| Crystal | Case | Functional | Remark | Result |
|---|---|---|---|---|
| free-standing TiO2 in the rutile structure (P42/mnm, (001) slab, thickness = 10 cation layers) | 2×2 surface cell, 2 × (3 oxygen atoms replaced by 2 nitrogen atoms) on each face per 84 Å² cell | one-shot HSE06 on r²SCAN+rVV10 orbitals and geometries | not checked against measurements; one-shot gaps come out too wide in this compound; the k-mesh can miss a band edge | E_vac − E_CBM at the surface with the higher vacuum level 3.19 eV; electron affinity χ at the face with the lower vacuum level 2.77 eV; computed energy band gap (counting any surface states) 3.2 eV |
| unsupported 5-cation-layer HfO2 (-111) slab cleaved from the monoclinic P21/c phase | each surface carrying 1 added HF per 44 Å² | r²SCAN+rVV10 | not checked against measurements; sensitive to the arrangement of H; the k-mesh can miss a band edge | electron affinity measured from the bulk EC to the mean of the two surface vacuum levels 2.33 eV |
| freestanding Hf0.5Zr0.5O2 membrane with (111) faces and 5 cation layers, derived from the polar oIII polymorph (Pca2_1) | spontaneous polarization along c, Hf/Zr/Hf/Zr plane sequence, top and bottom surfaces each with 4 HF added per 45 Å² | r²SCAN+rVV10 | not checked against measurements; some molecules are loosely bound and turn easily; sensitive to the arrangement of H; the k-mesh can miss a band edge | depth of the bulk conduction band minimum below the vacuum level of the positive polar face 1.85 eV |